BaSnNb2O8 (C2/m) by r2SCAN -> Nb-site V_zz 3.44 ×10²¹ V/m², Nb-site field-gradient asymmetry parameter 0.94, Nb quadrupolar coupling constant C_Q (absolute value) 26.6 MHz, highest pure quadrupole resonance frequency of niobium 4.10 MHz
Al4Ca2CuPt (Amm2) by r2SCAN -> minimum Cu–Al interatomic distance 2.49 Å, minimum Pt–Al interatomic distance 2.55 Å, minimum Ca–Cu interatomic distance 2.91 Å, minimum Ca–Pt interatomic distance 2.91 Å
La6PSb2Se3 (C2/m) by r²SCAN+rVV10 -> second-order elastic constant C11 151 GPa, second-order elastic constant C12 23.1 GPa, second-order elastic constant C13 26.5 GPa, second-order elastic constant C22 117 GPa, second-order elastic constant C23 65.7 GPa, second-order elastic constant C33 111 GPa
Ag4Al2Ca3 (C2/m) by r2SCAN -> average Ca Bader charge 1.39 e, average Ag Bader charge -1.33 e, average Al Bader charge 0.57 e
orthorhombic O4SiSr2 by GW (G0W0@r²SCAN) -> calculated minimum direct energy gap 7.41 eV, quasi-particle pole strength at the valence band top 0.79, Z_CBM 0.86, calculated electronic band gap E_g with SOC included 7.41 eV, calculated minimum direct band gap with spin-orbit coupling 7.41 eV
C14H13IN2PdS (P-1) by r²SCAN + spin-orbit coupling -> spin splitting ΔE_VB 0.00 meV, spin-splitting coefficient α_VB 0.00 eV Å, spin-orbit-induced spin splitting in the conduction band 0.00 meV, conduction band spin splitting parameter α_c 0.00 eV Å
FK5O16Pr4Si4 (I-4) by r2SCAN -> average K Bader charge 0.84 e, average Pr Bader charge 2.29 e, average Si Bader charge 3.29 e, average O Bader charge -1.60 e, average F Bader charge -0.86 e
NbS2Se4V2 (P3m1) by r²SCAN+rVV10 -> minimum Nb–S interatomic distance 2.48 Å, minimum V–Se interatomic distance 2.49 Å
CrGeV6 (Amm2) by r2SCAN -> reflectance at 450 nm 53 %, reflectance at 550 nm 55 %, reflectance at 633 nm 58 %, reflectance at 650 nm 59 %
Bi4GeS7 (P-3m1) by r²SCAN+rVV10 -> Ge-site V_zz 0.26 ×10²¹ V/m², Ge-site field-gradient asymmetry parameter 0.00, Ge quadrupolar coupling constant C_Q (absolute value) 1.24 MHz, highest pure quadrupole resonance frequency of germanium 0.206 MHz
Sc2Zr5In (Amm2) by r2SCAN -> average Sc Bader charge 1.19 e, average Zr Bader charge -0.17 e, average In Bader charge -1.52 e
GaSr6Zn5 (Cmmm) by r2SCAN -> minimum Sr–Zn interatomic distance 3.33 Å, minimum Sr–Ga interatomic distance 3.36 Å
CaMg6ZnO8 (P4/mmm) by r2SCAN -> minimum Zn–O interatomic distance 2.02 Å, minimum Mg–O interatomic distance 2.07 Å, minimum Ca–O interatomic distance 2.17 Å
Y2Ni4AsP3 (P-4m2) by r2SCAN -> minimum Ni–P interatomic distance 2.25 Å, minimum Ni–As interatomic distance 2.30 Å, minimum Y–Ni interatomic distance 3.00 Å
C11H9F2NO3 (P2_1) by r²SCAN+rVV10 -> second-order elastic constant C46 -2.6 GPa
CeGeKSe4 (P2_1) by r²SCAN+rVV10 -> bulk elastic modulus 24 GPa